Computed values

amorphous Si3N4 with 4.3×10¹⁴ cm⁻² NH2 and 4.3×10¹⁴ cm⁻² NH, H2O adsorbed on a full inhibitor layer of benzenethiol (bound by PhSH + NH2* → C6H5S* + NH3; 3.4 per nm²), 1.16 nm² periodic slab, gas held at 10 Pa
functional: transition-state theory on ωB97M-V//r2SCAN+rVV10
remark: r2SCAN+rVV10 missed its lab check on layers' densities and losses; one patch of a glass that a learned potential made; the slab has a lower form
log10 of the equilibrium fractional coverage by the intact molecule, ignoring reactions (250 °C): -9.9

methylated amorphous SiO2 (a model of SiOCH), with 2.8 Si-CH3 and 1.4 OH per nm², carrying the product of O-H* + Ru(cymene)(chd) → O-Ru(cymene)(chd·H)*, H2 adsorbed, 1.45 nm² periodic slab, gas held at 10 Pa
functional: transition-state theory on rev-vdW-DF2//r2SCAN+rVV10
remark: not checked against measurements; one patch of a glass that a learned potential made; the slab may have a lower form
log10 of the equilibrium fractional coverage by the intact molecule, ignoring reactions (250 °C): -7.8

amorphous Al2O3 with 7.2 OH per nm², trimethylgallium adsorbed on a full inhibitor layer of (dimethylamino)trimethylsilane (bound by SiMe3(NMe2) + H* → SiC3H9* + C2H7N; 2.7 per nm²), less one molecule per cell,, 1.11 nm² cell, gas at 10 Pa
functional: transition-state theory on HSE06-D3(BJ)//r2SCAN+rVV10
remark: not checked against measurements; one patch of a glass that a learned potential made; the slab has a lower form; with estimated vibrations
log10 of the equilibrium fractional coverage by the intact molecule, ignoring reactions (250 °C): -3.1

bare TiN(100) slab, tricarbonyl(trimethylenemethane)ruthenium adsorbed on a full inhibitor layer of 3-hexyne (bound by hexyne → C6H9* + ½ H2; 2.8 per nm²), 1.78 nm² periodic slab, gas held at 10 Pa
functional: transition-state theory on r2SCAN+rVV10
remark: not checked against measurements; its electronic state is in doubt; with estimated vibrations
log10 of the equilibrium fractional coverage by the intact molecule, ignoring reactions (250 °C): -9.4

amorphous HfO2 with 6.7 OH/nm², HfCl4 adsorbed on a full inhibitor layer of ethanol (bound by EtOH + OH* → C2H5O* + H2O; 5.9 per nm²), 1.19 nm² periodic slab, gas held at 10 Pa
functional: transition-state theory on optB88-vdW//r2SCAN+rVV10
remark: not checked against measurements; one patch of a glass that a learned potential made; with estimated vibrations
log10 of the equilibrium fractional coverage by the intact molecule, ignoring reactions (250 °C): -6.4

bare Cu(111) slab, HfCl4 adsorbed on a full inhibitor layer of pyridine (bound by pyridine → C5H4N* + ½ H2; 4.7 per nm²), less one molecule per cell,, 1.48 nm² periodic slab, gas held at 10 Pa
functional: transition-state theory on optB88-vdW//r2SCAN+rVV10
remark: not checked against measurements; it binds more strongly between the inhibitors; rates may be too high at low temperature; with estimated vibrations
log10 of the equilibrium fractional coverage by the intact molecule, ignoring reactions (250 °C): -4.9

bare Ru(0001), tricarbonyl(2,3-dimethylbutadiene)ruthenium adsorbed on a full inhibitor layer of bis(dimethylamino)dimethylsilane (bound by SiMe2(NMe2)2 → SiC6H17N2* + ½ H2; 1.9 per nm²), less one molecule per cell,, 1.57 nm² cell, gas at 10 Pa
functional: transition-state theory on r2SCAN+rVV10
remark: not checked against measurements; with estimated vibrations
log10 of the equilibrium fractional coverage by the intact molecule, ignoring reactions (250 °C): 0.0

bare W(110), trimethylaluminium adsorbed on a full inhibitor layer of aniline (bound by aniline → C6H6N* + ½ H2; 2.0 per nm²), 1.48 nm² cell, gas at 10 Pa
functional: transition-state theory on r2SCAN+rVV10
remark: not checked against measurements; with estimated vibrations
log10 of the equilibrium fractional coverage by the intact molecule, ignoring reactions (250 °C): -0.5

bare Mo(110) slab, tetrakis(dimethylamido)molybdenum adsorbed on a full inhibitor layer of bis(dimethylamino)dimethylsilane (bound by SiMe2(NMe2)2 → SiC6H17N2* + ½ H2; 2.0 per nm²), less one molecule per cell,, 1.54 nm² periodic slab, gas held at 10 Pa
functional: transition-state theory on rev-vdW-DF2//r2SCAN+rVV10
remark: not checked against measurements; the inhibitors move aside, over an unknown barrier; with estimated vibrations
log10 of the equilibrium fractional coverage by the intact molecule, ignoring reactions (250 °C): -4.4

amorphous WO3 with 4.1 OH per nm² (a model of tungsten's native oxide), (ethylcyclopentadienyl)(pyrrolyl)ruthenium adsorbed, 1.46 nm² cell, gas at 10 Pa
functional: transition-state theory on optB88-vdW//r2SCAN+rVV10
remark: not checked against measurements; one patch of a glass that a learned potential made
log10 of the equilibrium fractional coverage by the intact molecule, ignoring reactions (250 °C): -0.4

hydroxylated (-111) surface of monoclinic ZrO2, with 4.5 bridging OH groups per nm², tetrakis(dimethylamido)hafnium adsorbed on a full inhibitor layer of bis(dimethylamino)dimethylsilane (bound by SiMe2(NMe2)2 + H* → SiC4H12N* + C2H7N; 2.3 per nm²), 1.33 nm² periodic slab, gas held at 10 Pa
functional: transition-state theory on HSE06-D3(BJ)//r2SCAN+rVV10
remark: not checked against measurements; the reference layer relaxed to a lower form; with estimated vibrations
log10 of the equilibrium fractional coverage by the intact molecule, ignoring reactions (250 °C): -9.9

hydroxylated (0001) surface of hexagonal La2O3 with 10.0 OH groups per nm², butanethiol adsorbed, 1.20 nm² periodic slab, gas held at 10 Pa
functional: transition-state theory on r2SCAN+rVV10
remark: not checked against measurements; includes a rearrangement of the surface; the slab has a lower form; the surface has many forms, and lower ones may exist
log10 of the equilibrium fractional coverage by the intact molecule, ignoring reactions (250 °C): -6.1